Simulation summary

Formula  System  Theory  Remark  Result
amorphous indium gallium zinc oxide with an atomic ratio of In:Ga:Zn = 1:4:1  O atom (bonded to 1 In and 2 Ga; 3.64 Å from the defect) at interstitial H (charge -1; as a hydroxyl; nearest metals Ga at 2.3 Å, Zn at 2.6 Å, Ga at 2.6 Å, In at 2.8 Å and Zn at 2.9 Å)  r²SCAN  not checked against measurements; a learned potential made the glass; metals trap two of the electrons, and in HSE06 such forms are almost never as stable as charge +1; includes a lasting rearrangement of the glass; without the cell's charged background, about 0.2 eV higher per unit of positive charge; with the core hole its sign may differ  initial-state O 1s binding-energy shift (relative to its element's mean in the defect-free film) -0.19 eV; initial-state O 1s binding-energy shift (relative to the same atom without the defect) -0.05 eV
amorphous Ga-Zn oxide (Ga:Zn = 1:5)  O atom (bonded to 2 Ga and 1 Zn; 3.09 Å from the defect) at interstitial H (charge +1; as a hydroxyl; nearest metals Ga at 2.5 Å, Zn at 2.6 Å, Zn at 2.9 Å, Zn at 2.9 Å and Zn at 3.0 Å)  r²SCAN  not checked against measurements; a learned potential made the glass; without the cell's charged background, about 0.2 eV higher per unit of positive charge; with the core hole its sign may differ  initial-state O 1s binding-energy shift (relative to its element's mean in the defect-free film) 0.27 eV; initial-state O 1s binding-energy shift (relative to the same atom without the defect) 0.14 eV
amorphous indium gallium zinc oxide with an atomic ratio of In:Ga:Zn = 5:1:3  O atom (bonded to 3 In and 1 Zn; 2.56 Å from the defect) at interstitial H (charge +1; as a hydroxyl; nearest metals Zn at 2.3 Å, Zn at 2.4 Å, Zn at 2.6 Å, In at 2.8 Å and Zn at 3.0 Å)  r²SCAN  not checked against measurements; a learned potential made the glass; without the cell's charged background, about 0.2 eV higher per unit of positive charge; with the core hole its sign may differ  initial-state O 1s binding-energy shift (relative to its element's mean in the defect-free film) -0.03 eV; initial-state O 1s binding-energy shift (relative to the same atom without the defect) 0.09 eV
amorphous In-Zn oxide (In:Zn = 5:1)  O atom (bonded to 3 In and 1 Zn; 2.85 Å from the defect) at interstitial H (charge -1; as H on metal; nearest metals In at 1.9 Å, In at 1.9 Å, In at 3.1 Å, In at 3.3 Å and Zn at 3.4 Å)  r²SCAN  not checked against measurements; a learned potential made the glass; usually not the lowest form at this charge; without the cell's charged background, about 0.2 eV higher per unit of positive charge; with the core hole its sign may differ  initial-state O 1s binding-energy shift (relative to its element's mean in the defect-free film) -0.19 eV; initial-state O 1s binding-energy shift (relative to the same atom without the defect) -0.28 eV
amorphous indium gallium zinc oxide with an atomic ratio of In:Ga:Zn = 3:2:1  O atom (bonded to 4 In; 2.77 Å from the defect) at interstitial H (charge -1; as a hydroxyl; nearest metals In at 2.6 Å, Ga at 2.6 Å, In at 2.6 Å, In at 2.6 Å and Ga at 2.9 Å)  r²SCAN  not checked against measurements; a learned potential made the glass; it may ionize in a larger cell; metals trap two of the electrons, and in HSE06 such forms are almost never as stable as charge +1; without the cell's charged background, about 0.2 eV higher per unit of positive charge; with the core hole its sign may differ  initial-state O 1s binding-energy shift (relative to its element's mean in the defect-free film) -0.03 eV; initial-state O 1s binding-energy shift (relative to the same atom without the defect) 0.15 eV
In-Ga-O in the amorphous phase (In:Ga at. ratio 1:1)  O atom (bonded to 4 In; to 3 In without the defect; 2.94 Å from the defect) at interstitial H (charge -1; as H on metal; nearest metals In at 1.8 Å, In at 2.1 Å, In at 3.1 Å, Ga at 3.3 Å and Ga at 3.3 Å)  r²SCAN  not checked against measurements; a learned potential made the glass; usually not the lowest form at this charge; includes a lasting rearrangement of the glass; without the cell's charged background, about 0.2 eV higher per unit of positive charge; with the core hole its sign may differ  initial-state O 1s binding-energy shift (relative to its element's mean in the defect-free film) -0.24 eV; initial-state O 1s binding-energy shift (relative to the same atom without the defect) 0.21 eV
In-Zn-O in the amorphous phase (In:Zn at. ratio 1:1)  O atom (bonded to 2 In and 2 Zn; 3.88 Å from the defect) at an O vacancy (charge +2; the missing O was bonded to 2 In and 2 Zn; nearest metals Zn at 2.4 Å, In at 2.5 Å, Zn at 2.7 Å, In at 2.8 Å and Zn at 2.9 Å)  r²SCAN  not checked against measurements; a learned potential made the glass; without the cell's charged background, about 0.2 eV higher per unit of positive charge; with the core hole its sign may differ  initial-state O 1s binding-energy shift (relative to its element's mean in the defect-free film) 0.14 eV; initial-state O 1s binding-energy shift (relative to the same atom without the defect) 0.01 eV
In-Zn-O in the amorphous phase (In:Zn at. ratio 1:5)  O atom (bonded to 1 In and 3 Zn; 3.41 Å from the defect) at interstitial H (charge -1; as a hydroxyl; nearest metals Zn at 2.4 Å, Zn at 2.5 Å, Zn at 2.7 Å, Zn at 2.8 Å and Zn at 2.8 Å)  r²SCAN  not checked against measurements; a learned potential made the glass; it may ionize in a larger cell; metals trap two of the electrons, and in HSE06 such forms are almost never as stable as charge +1; without the cell's charged background, about 0.2 eV higher per unit of positive charge; with the core hole its sign may differ  initial-state O 1s binding-energy shift (relative to its element's mean in the defect-free film) -0.17 eV; initial-state O 1s binding-energy shift (relative to the same atom without the defect) -0.15 eV
amorphous In-Ga oxide (In:Ga = 1:5)  O atom (bonded to 3 Ga; 2.65 Å from the defect) at interstitial H (charge -1; as H on metal; nearest metals Ga at 1.5 Å, Ga at 3.0 Å, Ga at 3.0 Å, Ga at 3.2 Å and Ga at 3.3 Å)  r²SCAN  not checked against measurements; a learned potential made the glass; usually not the lowest form at this charge; without the cell's charged background, about 0.2 eV higher per unit of positive charge; with the core hole its sign may differ  initial-state O 1s binding-energy shift (relative to its element's mean in the defect-free film) 0.13 eV; initial-state O 1s binding-energy shift (relative to the same atom without the defect) -0.19 eV
amorphous In-Ga-Zn oxide (In:Ga:Zn = 2:3:1)  O atom (bonded to 3 In and 1 Ga; 3.68 Å from the defect) at interstitial H (charge -1; as H on metal; nearest metals Ga at 1.9 Å, In at 1.9 Å, Ga at 3.0 Å, Ga at 3.2 Å and Ga at 3.3 Å)  r²SCAN  not checked against measurements; a learned potential made the glass; usually not the lowest form at this charge; without the cell's charged background, about 0.2 eV higher per unit of positive charge; with the core hole its sign may differ  initial-state O 1s binding-energy shift (relative to its element's mean in the defect-free film) -0.50 eV; initial-state O 1s binding-energy shift (relative to the same atom without the defect) -0.11 eV
In-Ga-O in the amorphous phase (In:Ga at. ratio 2:1)  O atom (neighbours Ga at 1.86 Å (which has 4 O), In at 2.12 Å (6 O), In at 2.14 Å (5 O); 2.58 Å from the defect) at interstitial H (charge -1; as H on metal; nearest metals In at 1.8 Å, In at 1.8 Å, Ga at 3.0 Å, Ga at 3.1 Å and In at 3.3 Å)  r²SCAN  not checked against measurements; a learned potential made the glass; usually not the lowest form at this charge; without the cell's charged background, about 0.2 eV higher per unit of positive charge; with the core hole its sign may differ  initial-state O 1s binding-energy shift (relative to its element's mean in the defect-free film) -0.86 eV; initial-state O 1s binding-energy shift (relative to the same atom without the defect) -0.66 eV
In-Ga-O in the amorphous phase (In:Ga at. ratio 1:2)  O atom (bonded to 2 In and 1 Ga; 2.81 Å from the defect) at an O vacancy holding one H (charge +1; as H on metal; the missing O was bonded to 1 In and 3 Ga; nearest metals Ga at 1.9 Å, Ga at 1.9 Å, Ga at 2.4 Å, In at 2.7 Å and Ga at 3.2 Å)  r²SCAN  not checked against measurements; a learned potential made the glass; without the cell's charged background, about 0.2 eV higher per unit of positive charge; with the core hole its sign may differ  initial-state O 1s binding-energy shift (relative to its element's mean in the defect-free film) -0.41 eV; initial-state O 1s binding-energy shift (relative to the same atom without the defect) 0.20 eV
amorphous Ga2O3  O atom (bonded to 3 Ga; 2.25 Å from the defect) at an O vacancy (charge +2; the missing O was bonded to 3 Ga; nearest metals Ga at 1.9 Å, Ga at 2.2 Å, Ga at 2.9 Å, Ga at 3.0 Å and Ga at 3.2 Å)  r²SCAN  not checked against measurements; a learned potential made the glass; includes a lasting rearrangement of the glass; without the cell's charged background, about 0.2 eV higher per unit of positive charge; with the core hole its sign may differ  initial-state O 1s binding-energy shift (relative to its element's mean in the defect-free film) 0.81 eV; initial-state O 1s binding-energy shift (relative to the same atom without the defect) 0.57 eV
In-Zn-O in the amorphous phase (In:Zn at. ratio 2:1)  O atom (bonded to 2 In and 2 Zn; 3.14 Å from the defect) at an O vacancy holding one H (charge +1; as H on metal; the missing O was bonded to 2 In and 2 Zn; nearest metals Zn at 2.2 Å, Zn at 2.3 Å, In at 2.3 Å, In at 2.6 Å and In at 3.0 Å)  r²SCAN  not checked against measurements; a learned potential made the glass; without the cell's charged background, about 0.2 eV higher per unit of positive charge; with the core hole its sign may differ  initial-state O 1s binding-energy shift (relative to its element's mean in the defect-free film) -0.05 eV; initial-state O 1s binding-energy shift (relative to the same atom without the defect) 0.03 eV
amorphous In-Ga-Zn oxide (In:Ga:Zn = 2:1:3)  O atom (neighbours Ga at 1.91 Å (which has 4 O), Zn at 2.02 Å (4 O), Zn at 2.07 Å (4 O), In at 2.21 Å (6 O)), defect-free, quenched sample 3  r²SCAN  not checked against measurements; a learned potential made the glass  initial-state O 1s binding-energy shift (relative to its element's mean in the defect-free film) 0.18 eV
Ga-Zn-O in the amorphous phase (Ga:Zn at. ratio 2:1)  O atom (neighbours Ga at 1.83 Å (which has 4 O), Ga at 1.88 Å (5 O), Ga at 1.91 Å (4 O); 3.2 Å from the defect) at an O vacancy (charge 0; the missing O was bonded to 2 Ga and 1 Zn; nearest metals Ga at 1.5 Å, Ga at 1.6 Å, Zn at 3.3 Å, Ga at 3.3 Å and Ga at 3.5 Å)  r²SCAN  not checked against measurements; a learned potential made the glass; with the core hole its sign may differ  initial-state O 1s binding-energy shift (relative to its element's mean in the defect-free film) -0.24 eV; initial-state O 1s binding-energy shift (relative to the same atom without the defect) -0.46 eV
amorphous indium gallium zinc oxide with an atomic ratio of In:Ga:Zn = 5:1:6  O atom (neighbours Zn at 1.85 Å (which has 3 O), Ga at 1.85 Å (4 O), Zn at 2.00 Å (4 O), Zn at 2.40 Å (4 O); 3.93 Å from the defect) at an O vacancy (charge +2; the missing O was bonded to 1 In and 3 Zn; nearest metals Zn at 2.2 Å, In at 2.3 Å, Zn at 2.3 Å, Zn at 2.9 Å and Zn at 3.7 Å)  r²SCAN  not checked against measurements; a learned potential made the glass; includes a lasting rearrangement of the glass; without the cell's charged background, about 0.2 eV higher per unit of positive charge; with the core hole its sign may differ  initial-state O 1s binding-energy shift (relative to its element's mean in the defect-free film) 0.73 eV; initial-state O 1s binding-energy shift (relative to the same atom without the defect) 0.89 eV
amorphous InGaZnO4 quenched at 3 K/ps  O atom (bonded to 1 In, 1 Ga and 2 Zn; 3.35 Å from the defect) at interstitial H (charge +1; as a hydroxyl; nearest metals Ga at 2.3 Å, Ga at 2.6 Å, In at 2.8 Å, Zn at 2.9 Å and In at 3.0 Å)  r²SCAN  not checked against measurements; a learned potential made the glass; includes a lasting rearrangement of the glass; without the cell's charged background, about 0.2 eV higher per unit of positive charge; with the core hole its sign may differ  initial-state O 1s binding-energy shift (relative to its element's mean in the defect-free film) 0.19 eV; initial-state O 1s binding-energy shift (relative to the same atom without the defect) -0.26 eV
In-Zn-O in the amorphous phase (In:Zn at. ratio 1:2)  O atom (bonded to 1 In and 2 Zn; 3.01 Å from the defect) at an O vacancy (charge 0; the missing O was bonded to 2 In and 2 Zn; nearest metals In at 1.7 Å, Zn at 2.1 Å, Zn at 2.4 Å, In at 2.6 Å and Zn at 3.2 Å)  r²SCAN  not checked against measurements; a learned potential made the glass; it may ionize in a larger cell; with the core hole its sign may differ  initial-state O 1s binding-energy shift (relative to its element's mean in the defect-free film) -0.12 eV; initial-state O 1s binding-energy shift (relative to the same atom without the defect) 0.18 eV
In-Zn-O in the amorphous phase (In:Zn at. ratio 1:3)  O atom (bonded to 2 In and 3 Zn; to 1 In and 3 Zn without the defect; 3.81 Å from the defect) at interstitial H (charge -1; as a hydroxyl; nearest metals In at 2.6 Å, Zn at 2.7 Å, In at 2.7 Å, Zn at 2.9 Å and Zn at 2.9 Å)  r²SCAN  not checked against measurements; a learned potential made the glass; it may ionize in a larger cell; metals trap two of the electrons, and in HSE06 such forms are almost never as stable as charge +1; includes a lasting rearrangement of the glass; without the cell's charged background, about 0.2 eV higher per unit of positive charge; with the core hole its sign may differ  initial-state O 1s binding-energy shift (relative to its element's mean in the defect-free film) -0.02 eV; initial-state O 1s binding-energy shift (relative to the same atom without the defect) 0.17 eV
amorphous Ga-Zn oxide (Ga:Zn = 1:1)  O atom (bonded to 1 Ga and 3 Zn; 3.79 Å from the defect) at an O vacancy (charge 0; the missing O was bonded to 2 Ga and 1 Zn; nearest metals Ga at 1.4 Å, Zn at 1.8 Å, Ga at 2.0 Å, Zn at 3.1 Å and Zn at 3.2 Å)  r²SCAN  not checked against measurements; a learned potential made the glass; with the core hole its sign may differ  initial-state O 1s binding-energy shift (relative to its element's mean in the defect-free film) 0.15 eV; initial-state O 1s binding-energy shift (relative to the same atom without the defect) -0.23 eV
amorphous indium gallium zinc oxide with an atomic ratio of In:Ga:Zn = 2:1:2  O atom (bonded to 2 In and 1 Ga; to 1 In, 1 Ga and 1 Zn without the defect; 1.96 Å from the defect) at an O vacancy holding one H (charge +1; as H on metal; the missing O was bonded to 2 In and 1 Ga; nearest metals In at 2.0 Å, Ga at 2.0 Å, In at 2.1 Å, Ga at 3.2 Å and Zn at 3.6 Å)  r²SCAN  not checked against measurements; a learned potential made the glass; includes a lasting rearrangement of the glass; without the cell's charged background, about 0.2 eV higher per unit of positive charge; with the core hole its sign may differ  initial-state O 1s binding-energy shift (relative to its element's mean in the defect-free film) -0.10 eV; initial-state O 1s binding-energy shift (relative to the same atom without the defect) 0.27 eV
In-Ga-O in the amorphous phase (In:Ga at. ratio 3:1)  O atom (bonded to 4 In; 3.87 Å from the defect) at interstitial H (charge -1; as a hydroxyl; nearest metals In at 2.6 Å, In at 2.6 Å, In at 3.0 Å, In at 3.0 Å and Ga at 3.2 Å)  r²SCAN  not checked against measurements; a learned potential made the glass; it may ionize in a larger cell; metals trap two of the electrons, and in HSE06 such forms are almost never as stable as charge +1; includes a lasting rearrangement of the glass; without the cell's charged background, about 0.2 eV higher per unit of positive charge; with the core hole its sign may differ  initial-state O 1s binding-energy shift (relative to its element's mean in the defect-free film) 0.26 eV; initial-state O 1s binding-energy shift (relative to the same atom without the defect) -0.04 eV
amorphous In-Ga-Zn oxide (In:Ga:Zn = 3:1:1)  O atom (bonded to 2 In, 1 Ga and 1 Zn; 2.72 Å from the defect) at interstitial H (charge +1; as a hydroxyl; nearest metals Zn at 2.3 Å, In at 2.6 Å, In at 2.6 Å, In at 2.6 Å and In at 3.0 Å)  r²SCAN  not checked against measurements; a learned potential made the glass; the structure isn't a minimum in HSE06; includes a lasting rearrangement of the glass; without the cell's charged background, about 0.2 eV higher per unit of positive charge; with the core hole its sign may differ  initial-state O 1s binding-energy shift (relative to its element's mean in the defect-free film) 0.35 eV; initial-state O 1s binding-energy shift (relative to the same atom without the defect) 0.14 eV